Simulation summary

hybrid DFT (HSE06) run on SrTiP2O8 in No. 15, Cl_O center (site 4 of 4), doped with 6.25% chlorine finished: calculated largest spacing between adjacent energy levels near the Fermi level = 2.026 eV, calculated HOMO-LUMO gap = 1.788 eV, total spin magnetic moment of the cell = 1 μ_B, largest atomic spin magnetic moment = 0.768 μ_B [experiment: undoped SrTiP2O8 (phase not stated): optical gap = 3.6 eV (UV absorption edge, UV-Vis absorption)]
hybrid DFT (HSE06) run on ordered GaAs0.75Sb0.25 in No. 25, V_Ga⁰ center (next to 4 As), simulation box of 32 atoms finished: calculated HOMO-LUMO gap = 0.000 eV
sX-LDA run on tetragonal sodium borohydride(0 0 1) surface in No. 137, 11.6-Å-thick slab finished: calculated electronic band gap = 6.60 eV
DFT (PBEsol) run on Sc3Au2AlZn3 in No. 8 finished: mean atomic volume = 17.3 A^3/atom
DFT (PBEsol) run on calcium tungstate in No. 13, V_O⁰ center (4-fold site), simulation box of 24 atoms finished: calculated largest spacing between adjacent energy levels near the Fermi level = 2.285 eV, calculated HOMO-LUMO gap = 1.061 eV
MS-PBEl run on BaPd2Al(1 0 0) surface in No. 59, 6.5-Å-thick slab (remark: doubtful: it includes the strain energy of another functional's geometry) finished: E_surf = 0.89 J m⁻²
HISS+SOC run on SrSn2As2(11-20) surface in No. 166, 8.4-Å-thick slab finished: EA = 3.52 eV
DFT (r2SCAN) run on CoNi2Sn4 in No. 166, Al_Ni center, doped with 25% aluminum finished: density of states within about 0.4 eV of the Fermi energy = 0.514 states/eV per atom